When a C atom (in C2H5; bonded to 2 H and C, and to 2 Rh of the surface) of reacted ZnEt2 (split into C2H5Zn (on Rh) and C2H5 (on Rh)) on adsorbate-free Rh(111) (adsorption density 1.01 nm⁻²) is calculated with RPBE ΔSCF on r2SCAN+rVV10 geometries (remark: not checked against measurements; other products may be lower), the core-level C 1s binding-energy shift (relative to C bonded to 2 H, C and Zn in gaseous ZnEt2, after adding the adsorbate-free surface's work function) is -0.54 eV. We ran harmonic transition-state theory on rev-vdW-DF2 on the elementary step TiF$_{4}$* + AlH$_{3}$* → AlH$_{3}$F* + TiF$_{3}$* on Al-terminated Al$_{3}$Ti(110) (remark: this method missed its lab check on barriers) and found that its log10 of the forward rate coefficient in s⁻¹ per surface site at 200 °C, for unit coverages of the reactants is 2.3, its log10 of the forward rate coefficient in s⁻¹ per surface site at 300 °C, for unit coverages of the reactants is 4.2, its log10 of the forward rate coefficient in s⁻¹ per surface site at 400 °C, for unit coverages of the reactants is 5.5 and its base-10 logarithm of the per-site reverse rate constant in s⁻¹ at 300 °C and unit coverages is 8.7. When the intermediate in the aqueous cleavage of the Si-C bond of SiF3-CH3 (a cluster model of a low-k organosilicate) by acid hydrolysis with H3O⁺ (4 further explicit waters, etchant at 1 mol/L, associative path; at this point: adduct) is calculated with B3LYP-D4/C-PCM, the Si–C distance to the leaving group is 1.860 Å, the new Si–O bond length is 1.701 Å and the angle between the newly bound group and the leaving group at the reaction center is 122 degrees. We ran transition-state theory on optB88-vdW//r2SCAN+rVV10 on dichlorobis(cyclopentadienyl)hafnium adsorbed on a full inhibitor layer of bis(dimethylamino)dimethylsilane (bound by SiMe2(NMe2)2 + H* → SiC4H12N* + C2H7N; 2.1 per nm²) on amorphous SiO$_{2}$ surface with an OH density of 4.1 nm⁻² (A = 1.45 nm² per cell) (remark: not checked against measurements; one patch of a glass that a learned potential made; the slab has a lower form; with estimated vibrations) and found that its activation energy for molecular desorption from the Arrhenius equation at 250 °C is 1.05 eV, its log10 of the rate coefficient for molecular desorption in s⁻¹ at 150 °C is 5.1, its log10 of the rate coefficient for molecular desorption in s⁻¹ at 250 °C is 7.5 and its log10 of the rate coefficient for molecular desorption in s⁻¹ at 350 °C is 9.1.